First-principles data

clean Ru(0001), reaction Ru(cymene)(chd) → C16H21Ru* + H* (by C-H scission; Ru(cymene)(chd) = (1,3-cyclohexadiene)(p-cymene)ruthenium) at a full inhibitor layer of acetic acid (bound by AcOH → C2H3O2* + ½ H2; 7.6 per nm²), lateral cell area 1.57 nm², under 10 Pa of gas by transition-state theory on optB88-vdW//r2SCAN+rVV10 (remark: not checked against measurements; from a constrained structure, not a true saddle; the final products' energy is unknown; the inhibitors move aside, over an unknown barrier; with estimated vibrations) → log10(r_net / s⁻¹) per site at 150 °C, competing reactions neglected -50.0, log10(r_net / s⁻¹) per site at 250 °C, competing reactions neglected -41.0, log10(r_net / s⁻¹) per site at 350 °C, competing reactions neglected -34.8
(2×1) Si(100) with Cl on every dimer atom, one each, etch step (*Si)2(*SiCl)Si• + BCl3(g) → (*Si)2(*SiCl)SiCl + BCl2(g) (the dangling bond taking Cl from BCl3), 1.18 nm² surface cell by transition-state theory on rev-vdW-DF2//r2SCAN+rVV10 (remark: r2SCAN+rVV10 missed its lab check on barriers; semilocal DFT tends to lower or remove radicals' barriers; the products lie above the transition state) → log10 of the rate in s⁻¹ at which a free site reacts over the barrier with the gas at 1 Torr, 25 °C -10.3, log10 of the rate in s⁻¹ at which a free site reacts over the barrier with the gas at 1 Torr, 250 °C -4.9, log10 of the rate in s⁻¹ at which a free site reacts over the barrier with the gas at 1 Torr, 600 °C -1.7, log10 of the rate constant (s⁻¹) from the adsorbed state at 25 °C -4.1, log10 of the rate constant (s⁻¹) from the adsorbed state at 250 °C 3.1, log10 of the rate constant (s⁻¹) from the adsorbed state at 600 °C 7.0
reaction TiCpCl2* → TiCpCl* + Cl* on Al-terminated γ-TiAl(110) by optB88-vdW//rev-vdW-DF2 (remark: this method puts whole depositions too far uphill) → ΔrE for separately adsorbed species 0.22 eV
an O vacancy in amorphous In-Ga-Zn oxide (In:Ga:Zn = 4:2:3), 168-atom sample no. 5 by DD-PBE0 (remark: a learned potential made the glass; not checked against measurements) → trap depth below EC of the (+2/0) level, with the energetically preferred site taken for each charge 0.08 eV
CO adsorbate on chlorinated P2_1/c HfO2(-111), 2.3 terminal and 6.9 bridging Cl nm⁻², undissociated, 0.76 molecules/nm² by RPBE-D3//r2SCAN+rVV10 (remark: not checked against measurements) → adsorption energy, negative when adsorption is favourable -0.15 eV
bare, unpassivated (110) RuAl, surface Ru atom (bonded to 6 Al and 4 Ru, and to C of the adsorbate; 0.1 Å above the adsorbate-free surface's top heavy atom; one of 2 alike) beside reacted ZnMe2 (split into CH3Zn (on Ru) and CH3 (on Al and Ru)), adsorption density 1.00 nm⁻² by PBEsol ΔSCF on r2SCAN+rVV10 geometries (remark: its lab check passed, but had no case like this; other products may be lower) → Ru 3d5/2 chemical shift referenced to the substrate's own Ru 3d5/2 line 0.10 eV
amorphous Si3N4 with 4.3 NH2 and 4.3 NH per nm², reaction N-H* + MoO2Cl2 → N-MoO2Cl* + HCl at a full inhibitor layer of CF3C2H4SH (bound by CF3C2H4SH + NH2* → C3H4SF3* + NH3; 3.4 per nm²), 1.16 nm² cell by rev-vdW-DF2//r2SCAN+rVV10 (remark: not checked against measurements; an unconfirmed saddle; its edge-sharing tetrahedra may be unusually reactive; one patch of a glass that a learned potential made; the slab has a lower form) → ΔE‡ relative to the separated reactants 1.05 eV, ETS − EIS, with the adsorbed state as initial state (IS) 1.46 eV
electron-impact ion-pair formation from gas-phase MnH(CO)5 giving Mn(CO)5⁺ and H⁻ by ωB97M-V//ωB97X-D3(BJ) (remark: not checked against measurements; far from the other functionals) → 0 K thermochemical limit for the reaction 9.20 eV
non-crystalline In–Ga–Zn oxide with [In]:[Ga]:[Zn] = 1:1:2, O atom (bonded to 1 In, 1 Ga and 2 Zn at 2.06 to 2.14 Å), quenched structure 3, no defects by HSE06 on r2SCAN geometries (remark: such values missed their lab check; a learned potential made the glass) → ¹⁷O QCC (C_Q) 1.81 MHz
Sc in place of Al paired with a vacancy of N at the 180° domain wall on (21-30) in wurtzite AlN, an IDB* with a kink every 2½ cells, whose step moves those kinks, charge +1, defect at (0.333, 0.667, 0) and (0.333, 0.667, -0.5) of the non-polar parent's cell, one defect per 82 Å² of wall by LDA on r2SCAN+rVV10 geometries (remark: not checked against measurements; uncorrected for its images' field, which can attract the wall) → Eb (wall step through the defect, easier direction) 0.536 eV, energy barrier for the domain wall to step through the defect in the harder direction 0.560 eV, largest overall uphill energy for the domain wall to get past the defect, easier of the two directions 1.320 eV, highest overall energy barrier for domain-wall motion past the defect in the harder direction 1.472 eV
(2×1)-reconstructed Si0.5Ge0.5(100) surface with every dimer atom capped by a single H, after adsorbing 3.3 × 10¹⁴ O atoms/cm², 1.23 nm² surface cell by r2SCAN+rVV10 (remark: a rebuilt layer, which a real surface needn't reach; one random arrangement of the alloy; this method missed its lab check on level shifts) → shift of the vacuum level from the unmodified surface, relative to the potential deep in the slab 0.06 eV
non-crystalline In–Ga–Zn oxide with [In]:[Ga]:[Zn] = 3:1:2, Ga atom (bonded to 4 O; 3.36 Å from the defect) at an O vacancy (charge 0; the missing O was bonded to 2 In and 1 Ga; nearest metals Ga at 1.5 Å, In at 1.8 Å, In at 2.5 Å, Ga at 3.4 Å and Zn at 3.5 Å) by r²SCAN (remark: such values missed their lab check; a learned potential made the glass) → quadrupole interaction constant C_Q of the ⁷¹Ga nucleus -17.6 MHz, asymmetry parameter of the nuclear quadrupole interaction 0.55
fcc Cu, Nb–vacancy pair (Nb(Cu)–v(Cu)), in the lowest-energy configuration along its migration path by r²SCAN (remark: a rival form or path lies close; the same calculation in PBEsol missed its lab check) → trace of the relaxation volume tensor 2.9 Å³
reaction Ni(acac)2* + H* → Ni(acac)* + Hacac* on Ni/Si-terminated NiSi(111) precovered with 2.6 H per nm², 1.54 nm² cell, Hacac: acetylacetone (enol), acac: acetylacetonate by harmonic transition-state theory on optB88-vdW//rev-vdW-DF2 (remark: the same calculation in rev-vdW-DF2 missed its lab check on clean surfaces' barriers; the layer rearranges into a higher form than its reference, and a lower one may exist; only an estimate, as no saddle converged; may be too fast, as any rise to the separated fragments isn't counted) → common logarithm of the rate constant of the forward reaction in s⁻¹ per site, at 200 °C and unit coverages -1.5, common logarithm of the rate constant of the forward reaction in s⁻¹ per site, at 300 °C and unit coverages 0.8, common logarithm of the rate constant of the forward reaction in s⁻¹ per site, at 400 °C and unit coverages 2.4
layered hexagonal Al0.67Sc0.33N doped with 16.7 cat% Ga, held flat, epitaxially strained to the (0001) plane of the wurtzite phase at +1% biaxial strain, single Al24Sc16Ga8N48 SQS by r2SCAN+rVV10 → average AIM (Bader) charge of Al 2.51 e, average AIM (Bader) charge of Sc 1.86 e, average AIM (Bader) charge of Ga 1.69 e, average AIM (Bader) charge of N -2.16 e
α-cristobalite SiO2 (101) with silanol number αOH = 4.9 nm⁻² (single silanols), C atom (in C4H10AlO4; bonded to 3 H and C; one of 2 alike) of the adsorbed product of the step O-AlMe(OiPr)* + O3 → O-Al(OiPr)(OOOMe)* (earlier: AlMe2(OiPr) monomer binds at O-H and loses Me as CH4), adsorption density 0.61 nm⁻² by r2SCAN+rVV10 (remark: the product may have lower forms) → length of the C–H bond 1.09 Å, C–C bond length 1.52 Å, z coordinate relative to the highest non-hydrogen atom of the slab without adsorbate 1.5 Å